{"formula": "KPtO6I", "sg": "P312", "case": "+1.5% biaxial strain in the (11-20) plane", "xc": "SCAN+rVV10", "strain energy per atom [meV/atom]": 1.555, "mean in-plane stress σ∥ (positive = tensile) [GPa]": 1.490}
{"formula": "RaSr2Se3", "sg": "P-3m1", "case": "+2% biaxial strain in the (11-20) plane", "xc": "r2SCAN meta-GGA", "total (electronic + ionic) dielectric constant": 12.0}
{"formula": "intermetallic Pt3In", "sg": "Cmmm", "xc": "DFT (PBEsol)", "near-Fermi-level density of states (DOS, window half-width ≈ 0.2 eV) [states/eV per atom]": 0.558, "mean Fermi velocity ⟨vF⟩ [10⁵ m/s]": 4.200, "ħω_p (directional average) [eV]": 4.785, "(ρλ)_avg over directions [10⁻¹⁶ Ω m²]": 13.02}
{"formula": "LaCuAlSi2 (lanthanum copper aluminum silicide)", "sg": "I4mm", "xc": "DFT (PBEsol)", "bulk modulus [GPa]": 97}
{"formula": "HgZn4STe4", "sg": "R3m", "xc": "Stillinger-Weber (force field)", "min. optical phonon freq. at Γ (imag. as negative) [1/cm]": 30.44}
{"formula": "Cs2H2FI3", "sg": "Fmm2", "xc": "optB88-vdW", "CBM effective mass [m_0]": 0.34}
{"formula": "intermetallic Zr2FeZn3", "sg": "R-3m", "xc": "WC", "near-Fermi-level density of states (DOS, window half-width ≈ 0.4 eV) [states/eV per atom]": 0.916, "highest spin moment of any atom [μ_B]": 1.677}
{"formula": "intermetallic LaScNi2Sn2", "sg": "P-3m1", "case": "at 2 GPa", "xc": "r2SCAN meta-GGA", "volume per atom [Å^3/atom]": 20.5}